DFT results

Bi<sub>2</sub>Te<sub>2</sub>Se (P2/m) by PBE+D3(BJ) → lattice constant a 7.437 Å, lattice constant b 4.301 Å, lattice constant c 10.20 Å, β of the conventional cell 103.2 °
SnHfSe<sub>4</sub> (P2/m) by PBE+D3(BJ) → lattice constant a 6.002 Å, lattice constant b 3.761 Å, lattice constant c 6.681 Å